crystal & functional & remark & result \\
\hline
reaction cyclo[CH(SiH)CHCHCHCH]* → cyclo[CH(Si)CHCHCHCH]* + H* on Si-terminated TiSi(210) (axes b < c < a) & rev-vdW-DF2 & - & Si-H distance in the transition state (breaking bond) 2.09 Å; magnitude of the transition state's imaginary frequency (rigid slab) 468 cm-1; net Bader charge on the adsorbate in the transition state -0.75 e; zero-point correction to the forward barrier -0.06 eV \\
elementary step Si$_2$H$_6$* + Cl* → SiH$_3$SiH$_2$* + HCl* on C49-phase TiSi$_2$(021) with Si termination (axis order a < c < b) & rev-vdW-DF2 & DFT didn't follow the whole path & Si-H distance in the transition state (breaking bond) 2.20 Å; H-Cl distance in the transition state (forming bond) 1.64 Å; magnitude of the transition state's imaginary frequency (rigid slab) 766 cm-1; net Bader charge on the adsorbate in the transition state -0.50 e; zero-point correction to the forward barrier -0.13 eV \\
the reaction SiHCH3* → SiCH3* + H* on Si-terminated NbSi2(10-12) & rev-vdW-DF2 & - & Si-H distance in the transition state (breaking bond) 1.97 Å; magnitude of the transition state's imaginary frequency (rigid slab) 402 cm-1; net Bader charge on the adsorbate in the transition state -0.31 e; zero-point correction to the forward barrier -0.05 eV \\
the reaction SiH3N(CH3)2* → SiH2N(CH3)2* + H* on Co/Si-terminated CoSi(100) & rev-vdW-DF2 & it probably has a faster way to split & Si-H distance in the transition state (breaking bond) 2.26 Å; magnitude of the transition state's imaginary frequency (rigid slab) 401 cm-1; net Bader charge on the adsorbate in the transition state -0.20 e; zero-point correction to the forward barrier -0.06 eV \\